Computed values

Crystal  Symmetry  Method  Result
ScOBr  P213  HSE06  calculated min. direct gap 5.43 eV
silver orthovanadate (Ag3VO4)  Pnma  HSE06  calculated min. direct gap 2.35 eV; crystallographic density D_x 5.76 g/cc; decomposition energy ΔE_d (compound minus competing phases) 17 meV per atom
sodium orthostannate (Na4SnO4)  P-421c  HSE06  calculated min. direct gap 3.70 eV; calculated fundamental gap including spin–orbit effects 3.69 eV
BVO (BiVO4)  P-43m  r2SCAN  calculated min. direct gap 3.42 eV